Simulation summary

GGA-PBEsol predicts that tetragonal Hg8TaZr7 (space group No. 139) (middle pair) has a density of states within about 0.4 eV of the Fermi energy of 0.880 states/eV per atom and an E_int of the pair (< 0 for attraction) of -0.039 eV. HSE predicts that Ni substituting for Co in MoRuCoAl9 (space group R3) (1 in 4) (remark: doubtful: the cells may be in different spin or electronic states, so their differences needn't come from the stated change) has a density of states within about 0.4 eV of the Fermi energy of 0.143 states/eV per atom, a spin polarisation in the vicinity of the Fermi level of -2.40 %, a M_tot per cell of 4.953 μB and a largest on-site spin moment of 1.735 μB. r2SCAN+rVV10 predicts that rhombohedral ordered Ta0.75Nb0.25S2 (space group No. 160) (remark: doubtful: the cells may differ in a second way, such as a distortion that only some of them made, so their differences needn't come from the stated change) has a density of states within about 0.4 eV of the Fermi energy of 0.573 states/eV per atom. r2SCAN+SOC predicts that the point defect Pd_Au in rhombohedral AuRh3Y2 (space group No. 166) (1 in 4) has a density of states within about 0.4 eV of the Fermi energy of 0.727 states/eV per atom. HSE gives the point defect La_Sr (8-fold site) in orthorhombic In3Sr5 (space group No. 69) (1 in 20) a density of states within about 0.4 eV of the Fermi energy of 0.804 states/eV per atom. HSE predicts that Al substituting for Ni (next to 6 Cu and 6 Ni) in CoNiCu2 (space group P3m1) (25% Al) has a density of states within about 0.4 eV of the Fermi energy of 0.285 states/eV per atom, a spin polarisation in the vicinity of the Fermi level of -18.45 %, a M_tot per cell of 11.05 μB and a largest on-site spin moment of 2.193 μB. r²SCAN predicts that La5Ag2In (space group I4/mcm) has a density of states within about 0.4 eV of the Fermi energy of 1.217 states/eV per atom. WC predicts that the point defect In_Sn in Heusler NbNi2Sn (1 in 8) has a density of states within about 0.4 eV of the Fermi energy of 0.675 states/eV per atom. HSE predicts that the point defect Rh_Mo (site 1 of 2) in hexagonal MoN (space group No. 194) (1 in 16) has a density of states within about 0.4 eV of the Fermi energy of 0.302 states/eV per atom. DFT-LDA predicts that the neutral point defect V_S (site 4 of 4) in trigonal S4Se2Ti3 (space group No. 156) (36-atom cell) has a density of states within about 0.4 eV of the Fermi energy of 0.476 states/eV per atom. r²SCAN gives the point defect Si_Bi (next to 6 Cu) in trigonal AuBi2Cu5Sn4 (space group No. 156) (1 in 6) a density of states within about 0.4 eV of the Fermi energy of 0.376 states/eV per atom. optB88-vdW predicts that the point defect Fe_Ir in D019 Ir3Mo (1 in 18) has a density of states within about 0.4 eV of the Fermi energy of 0.646 states/eV per atom, a spin polarisation in the vicinity of the Fermi level of 3.03 %, a M_tot per cell of 0.951 μB and a largest on-site spin moment of 1.418 μB. r2SCAN+rVV10 predicts that the point defect Pb_Sb in tetragonal Rh4SbZn3 (space group No. 139) (1 in 4) has a density of states within about 0.4 eV of the Fermi energy of 0.249 states/eV per atom. HSE predicts that the neutral point defect Cu_Sc in tetragonal CuScY (space group No. 129) (24-atom cell) has a density of states within about 0.4 eV of the Fermi energy of 0.858 states/eV per atom. r²SCAN predicts that the neutral point defect V_Ge (site 2 of 3) in monoclinic Ge2Sc (space group No. 15) (48-atom cell) has a density of states within about 0.4 eV of the Fermi energy of 0.412 states/eV per atom. MS1 gives the point defect S_Te (next to 3 Hf) in trigonal Hf2Se4TaTe2 (space group No. 156) (1 in 8) a density of states within about 0.4 eV of the Fermi energy of 0.302 states/eV per atom. r²SCAN gives the neutral point defect V_Cu in tetragonal Cu2PdY3 (space group No. 123) (24-atom cell) a density of states within about 0.4 eV of the Fermi energy of 0.714 states/eV per atom. HSE12s predicts that the neutral point defect V_Sn (next to 2 Ge and 2 Sn) in orthorhombic ordered Si0.5Ge0.25Sn0.25 (space group No. 25) (32-atom cell) has a density of states within about 0.4 eV of the Fermi energy of 0.157 states/eV per atom. GGA-PBEsol predicts that the point defect Lu_Nb in tetragonal IrNb (space group No. 123) (25% Lu) has a density of states within about 0.4 eV of the Fermi energy of 0.871 states/eV per atom. GGA-PBEsol predicts that Zr substituting for Hf in HfMoCr4 (space group F-43m) (1 in 4) has a density of states within about 0.4 eV of the Fermi energy of 1.102 states/eV per atom. HSE03+SOC predicts that the point defect C_P in hexagonal P3V5 (space group No. 193) (1 in 12) has a density of states within about 0.4 eV of the Fermi energy of 0.621 states/eV per atom. MN12-L gives tetragonal Hf2RuSi2 (space group No. 127) a density of states within about 0.4 eV of the Fermi energy of 0.358 states/eV per atom. GGA-PBEsol gives the point defect As_P in trigonal Al3InN3P (space group No. 156) (1 in 4) a density of states within about 0.4 eV of the Fermi energy of 0.089 states/eV per atom. r²SCAN gives tetragonal Al7Ba2Mg (space group No. 115) a density of states within about 0.4 eV of the Fermi energy of 0.271 states/eV per atom.